First-principles data

compound & case & theory & remark & result \\
\hline
SiO$_2$-covered Si(001) (model #4) & Si atom (bonded to 1 F at 1.57 Å and 3 O at 1.62 to 1.64 Å; bonded to the added F; 3.8 Å into the amorphous SiO2 from the interface) at a Si dangling bond (backed by three O) with added F (charge 0; 4.0 Å into the amorphous SiO2 from the interface) in a stack & r2SCAN ΔSCF on HSE06 geometries & atoms' shifts narrowly missed their lab check; one small model of the interface; the frozen core made Si's shifts 12% too large in test molecules & Si 2p CLS vs. the same atom with the defect absent 0.92 eV \\
SiO2 on the polar faces of 4H-SiC & Si atom (bonded to 3 O at 1.60 to 1.65 Å and 1 Cl at 2.01 Å; bonded to the added Cl; 4.6 Å into the amorphous SiO2 from the interface at the Si face (0001) of 4H-SiC) at a Si dangling bond (backed by three O) with added Cl (charge 0; 5.0 Å into the amorphous SiO2 from the interface at the Si face (0001) of 4H-SiC) in a stack & r2SCAN ΔSCF on HSE06 geometries & atoms' shifts narrowly missed their lab check; one small model of the interface; the frozen core made Si's shifts 12% too large in test molecules; includes this model's interface dipole & E$_B$(Si 2p) − ⟨E$_B$⟩(Si 2p inside defect-free 4H-SiC) 2.56 eV \\